- initially bare α-Al2O3(0001), after replacing 7.3 O per nm² by S, reaction O(surface) + 1/2 S2(g) → S(surface) + 1/2 O2(g), 1.37 nm² slab cell: HSE06//r2SCAN+rVV10 (remark: not checked against measurements; a rebuilt layer, which a real surface needn't reach) average reaction energy from zero to this coverage 2.23 eV
- HCOOH* decomposition to CHOH* and O* on the (211) face of iridium carrying 1.6 acetylacetonate groups per square nanometer, 1.82 nm² cell, acac: acetylacetonate: harmonic transition-state theory on rev-vdW-DF2 (remark: this method missed its lab check on clean surfaces' barriers; the layer rearranges into a lower form than its reference; the layer has a lower arrangement that the search missed; counts from the reactant's rearranged layer; the top may be too high, as its layer is in a higher form than the reactant's; the search may have missed a lower arrangement of the layer) log10(k_1/s⁻¹), forward step, T = 200 °C 4.5, log10(k_1/s⁻¹), forward step, T = 300 °C 5.8, log10(k_1/s⁻¹), forward step, T = 400 °C 6.6
- otherwise clean A-face InP(111) in the 2×2 reconstruction, reaction AsH3(g) + CH3* → AsH2* + CH4(g) (exchange with a surface group; the molecule's H atom bonds to the surface group's C atom, and the rest of the molecule stays on the surface) at a surface In atom, H bonded to a neighbouring P, A = 1.80 nm² per cell: ωB97M-V//r2SCAN+rVV10 (remark: not checked against measurements) adsorption energy of the reactant before it reacts (negative values mean binding) -0.48 eV, reaction energy ΔE, separated reactants → separated products -1.12 eV, reaction energy from separated reactants to adsorbed products, before desorption -1.31 eV, energy of desorption of the gaseous product 0.19 eV
- SiCl4 adsorbed on Ni/Si-terminated NiSi(111) precovered with 1.9 dmap per nm², 1.54 nm² cell, dmap: 1-dimethylamino-2-propoxide: rev-vdW-DF2 (remark: the layer has a lower arrangement that the search missed) maximum Cl-Si bond length within the adsorbate 2.05 angstrom
- the reaction Cu(P(CH3)3)(acac)(g) + 3 Al(C2H5)3(g) → CuAl2(s) + Al(C2H5)2(acac)(g) + P(CH3)3(g) + 7/2 C2H4(g) + 7/2 C2H6(g), acac: acetylacetonate: r2SCAN+rVV10//rev-vdW-DF2 (remark: this method missed its lab check, putting depositions too far uphill) electronic contribution to the reaction energy -2.41 eV, reaction Gibbs energy at 200 °C with all gaseous species at partial pressures of 1 bar -5.34 eV, reaction Gibbs energy at 300 °C with all gaseous species at partial pressures of 1 bar -5.91 eV, reaction Gibbs energy at 400 °C with all gaseous species at partial pressures of 1 bar -6.46 eV
- monoclinic HfO2 (P21/c), Lu on Hf's site next to a vacancy of O, charge +1, on the O site with 3 Hf at 2.04 to 2.14 Å, atom: Hf with 6 O at 2.02 to 2.15 Å, 2.3 Å from the defect: r²SCAN ground-state q_Bader(Hf) 2.61 e, Bader charge difference Δq of Hf (defective minus pristine crystal) -0.05 e
- bixbyite yttrium(III) oxide, N_O–F_O complex, charge state 0: r²SCAN Q_O (Bader, single atom at r = 5.3 Å from the defect centre) -1.46 e, Q_O (Bader, single atom at r = 5.5 Å from the defect centre) -1.46 e
- one B atom on an unsupported monolayer of h-BN perforated by a six-atom, one-ring pore with 6 singly H-capped rim atoms, at the transition state for permeation: RPBE-D3(0) on r2SCAN+rVV10 geometries (remark: bonds of the sheet break open; changing places with one of the sheet's atoms may be far easier) total spin magnetic moment 1 μ_B
- bare Pt(111), ordered monolayer of the alcohol C4H10O (R-OH → RO* + ½ H2, R = butyl), 4.28 molecules per nm², 2 per cell: r2SCAN+rVV10 on rev-vdW-DF2 geometries (remark: this kind of calculation missed its lab check; such changes were mostly too negative) coating-induced work function change -0.97 eV
- orthorhombic antimony(III) selenide (Pnma), N_i center, using elemental reference phases for the atomic chemical potentials: HSE06 (remark: a lower state may be missing; not checked against measurements) defect formation energy E^f for a mid-gap Fermi level 2.33 eV, defect charge state q (E_F at midgap) -1 e, ΔE_f(q = +3) with the Fermi energy at the VBM 1.52 eV, ΔE_f(q = +1) with the Fermi energy at the VBM 2.18 eV, ΔE_f(q = -1) with the Fermi energy at the VBM 3.05 eV, ΔE_f(q = -3) with the Fermi energy at the VBM 5.20 eV
- Zn at the Σ11 (332)[1-10] symmetric tilt grain boundary in bcc Mo, substituting for Mo, 4.3 solute atoms per nm²: PBEsol + Landauer transport (remark: the same calculation in r2SCAN missed its lab check on pure metals' clean boundaries; may not be converged) solute contribution to the specific grain boundary resistance -0.072 fΩ m², specific resistance 0.813 fΩ m², average reflection probability R 50.3 %, Landauer conductance per unit cross-sectional area 0.6191 ×10¹⁵ S/m²
- breaking of the Si–N bond by two molecules of aqueous HF in a Si(OH)2F-NHSiH3 cluster representing silicon nitride, associative mechanism, not the lowest pathway located, 3 additional explicit waters, preformed etchant complex at 1 mol/L: PBE0-D3(BJ)/SMD//B3LYP-D4 (remark: this method missed its lab check; ωB97M-V's Si-N barriers are far below those from measured etch rates) ΔG‡(25 °C, largest rise from reactants or any earlier minimum) 47.2 kJ mol⁻¹
- (CH3)3CNH2* → CH3C(CH2)(CH3)NH2* + H* on Rh(111) precovered with 6.0 Cl/nm², slab cell with a surface area of 1.01 nm²: r2SCAN+rVV10//rev-vdW-DF2 (remark: the same calculation in rev-vdW-DF2 missed its lab check on clean surfaces' barriers; the barrier may be too high, as the path starts above the reactants' lowest state; any barrier to entering the layer is left out; the slab's lower magnetic state isn't used) energy of the activated complex relative to the reactant in the gas phase -0.65 eV
- a shorted capacitor of tetragonal (P42/nmc) ZrO2 (100) between N-ended TiN(111) electrodes, 8 cation planes thick, clamped to the polar phase's lattice, pseudocubic indices, fourfold axis in the plane along the polar phase's long axis, rock-salt TiN strained to fit the film, abrupt single-domain model: RPBE on r2SCAN+rVV10 geometries (remark: not checked against measurements; an electrode reconstructed; an electrode reconstructed in the reference capacitor) excess energy over the otherwise identical capacitor with a polar film -46 meV per formula unit, two-interface and field contribution to the energy versus the polar capacitor -0.85 J/m²
- amorphous Ta2O5 with an areal OH density of 4.7 groups/nm², reaction O-Ti(OiPr)3* + H2O → O-Ti(OH)(OiPr)2* + iPrOH (co-reactant's ligand exchange; following O-H* + Ti(OiPr)4 → O-Ti(OiPr)3* + iPrOH; the grafted Ti is bonded to two O and one OH of the surface), in-plane supercell area 1.27 nm²: transition-state theory on HSE06-D3(BJ)//r2SCAN+rVV10 (remark: r2SCAN+rVV10 missed its lab check on barriers; one patch of a glass that a learned potential made; the barrier may be largely the molecule's release from another site; the products lie above the transition state) log10 r (r in s⁻¹ per free site), from the gas phase at 1 Torr and 100 °C -1.5, log10 r (r in s⁻¹ per free site), from the gas phase at 1 Torr and 200 °C -0.8, log10 r (r in s⁻¹ per free site), from the gas phase at 1 Torr and 300 °C -0.3, log10 r (r in s⁻¹ per free site), from the gas phase at 1 Torr and 400 °C 0.1, lg(k/s⁻¹), adsorbed state → TS, at 100 °C 1.6, lg(k/s⁻¹), adsorbed state → TS, at 200 °C 3.9
- zinc(II) oxide, Li_i–Ag_Zn complex, charge +1, spin 1/2, about Cs symmetry, nucleus: Ag with 4 O at 2.03 to 2.38 Å and 1 Li at 2.60 Å, part of the defect and with the most spin: PBEsol on HSE06 geometries integrated spin magnetization in the atom's Voronoi volume 0.275 electrons